DFT results

MoSi4W (010) (space group Cmmm, No. 65), 3.9 Å film by DFT-PBE (remark: doubtful: it includes the strain energy of another functional's geometry) -> surface formation energy 2.36 J m-2
PdSbSe (space group P213), S substituting for Se, 1 in 8 by PW91 (remark: doubtful: it includes the strain energy of another functional's geometry) -> ΔE_sub -0.01 eV
B2 MoTa (110), 9.0 Å film by EAM (force field) -> surface formation energy 2.16 J m-2
AlIn3O6 (space group R3) by PBEsol+D3 (remark: doubtful) -> direction-averaged hole mass mh (harmonic mean) 2.137 m0
In2PAs (space group P-4m2), neutral As vacancy, 32-atom cell by DFT-PBE -> mean radial displacement of the defect's first coordination shell (positive outward) -0.302 Å, maximum host-atom displacement Δr_max 0.415 Å
Ag2CO3 (001) (space group P2_1/m, No. 11), 14.8 Å film by DFT (LDA) (remark: doubtful: it includes the strain energy of another functional's geometry) -> surface formation energy 0.74 J m-2
Cd2ZrTiO6 (space group R3) by DFT-PBEsol -> crystal density 6.127 g/cm3, avg. NN distance rNN 2.029 Å, unit cell dimension a 5.512 Å, unit-cell parameter c 14.21 Å, Zr–neighbour distance averaged over the 6 closest atoms 2.108 Å, Ti–neighbour distance averaged over the 6 closest atoms 1.987 Å
BiSb (space group Pm-3m, No. 221) by DFT-PBEsol (remark: doubtful) -> density of states N(E) averaged over approximately EF ± 0.4 eV 0.617 states/eV per atom, ΔH_mix from the Im-3m end members Sb and Bi -1.703 meV/atom
AlH3 (space group R-3c), (11-20) surface, 11.2 Å film by DFT-PBE -> slab thickness d between the centres of the outermost atoms 11.34 Å, separation of the closest pair of atoms 1.591 Å
MoSSe3W (space group P3m1, No. 156), neutral vacancy on the W sublattice (VW), 24-atom cell, from the pure elements by DFT (LDA) (remark: doubtful: it includes the strain energy of another functional's geometry) -> formation energy 4.99 eV
HfSSe (space group P3m1, No. 156), freestanding sheet, 5 layers by DFT (LDA) -> cleavage energy Ecl 0.28 J m-2
AlInO4Zn (11-20) (space group R3m, No. 160), 4.9 Å film by DFT-r2SCAN -> ionization potential (IP) 5.86 eV
C2NbSi (10-10) (space group P6_3mc, No. 186), 11.0 Å film by DFT-PBEsol (remark: doubtful: it includes the strain energy of another functional's geometry) -> surface formation energy 1.72 J m-2
NiRu2 (space group P-3m1, No. 164) by AM05 -> ΔHf 0.15 eV atom⁻¹
C4GeSi4Sn7 (space group Cm, No. 8) by DFT-PBEsol -> density of states N(E) averaged over approximately EF ± 0.4 eV 0.333 states/eV per atom, mixing enthalpy with respect to Pmn21 Ge2SiC and Pmn21 Sn2SiC 1.912 meV/atom
Hf3C2N, (001) film, about 14 Å thick, with Si for the outermost C by DFT-PBEsol -> avg. NN distance rNN 2.250 Å, thickness d from the bottommost to the topmost atom 13.46 Å, substituent–host NN distance in the slab 2.575 Å
GeMgO6SnZn (space group R3, No. 146) by DFT-r2SCAN -> ΔHf -2.03 eV atom⁻¹
O4ScTa (space group Cmmm, No. 65) by DFT-PBE -> calculated energy band gap 2.54 eV
Ge3MgO4, freestanding sheet by DFT-PBEsol (remark: doubtful) -> CBM depth below vacuum 3.31 eV
FeNbSe4 (space group Cm, No. 8), freestanding sheet, 1 layer by DFT (LDA) -> electronic DOS g(EF) 0.295 states/eV per atom
CrO4Ta (100) (space group Cmmm, No. 65), 9.7 Å film by AM05 -> density of states N(E) averaged over approximately EF ± 0.2 eV 0.411 states/eV per atom, spin polarization P close to the Fermi level 68.78 %, highest spin moment of any atom 2.394 μB
RuSc, thin (110)-oriented layer, about 9 Å thick, with Ti for the outermost Sc by DFT-r2SCAN -> calculated energy band gap 0.00 eV
FLi (space group I4/mmm, No. 139), substitutional Hg impurity at the Li site (HgLi), under +0.5% of biaxial strain in the (001) plane, 1 in 16 by DFT-PBE -> ΔE_sub 6.59 eV
AlGa3InP5 (11-20) (space group R3m, No. 160), 3.9 Å film by DFT-HSE06 -> CBM depth below vacuum 3.43 eV